Calculated properties

Q: What does r2SCAN+rVV10 give for As substituting for Si at the coincidence interface of tetragonal MoSi2(110) with bilayer graphene (one solute per 0.71 nm² of interface, 4:13 surface-cell match, rotation angle 13.9°, graphene under 2.1% and 1.8% in-plane strain) (remark: not checked against measurements; an idealized interface, with no sites tried inside the graphene)?
A: The free-surface segregation energy from a substitutional site in bulk MoSi2 (negative if bound) (solute on the MoSi2 fracture surface) is -0.80 eV.

Q: What does r²SCAN give for B substituting for Si at the tetragonal MoSi2(110)/N-terminated TiN(111) coincidence interface (area per solute 0.71 nm², supercell with 4:9 surface cells, rotation angle 0.1°, in-plane strains in TiN of 0.9% and 0.6%) (remark: not checked against measurements; an idealized interface, with no sites tried inside the TiN; the fracture surfaces are metastable)?
A: The free-surface segregation energy from a substitutional site in bulk MoSi2 (negative if bound) (solute on the TiN fracture surface) is -2.11 eV.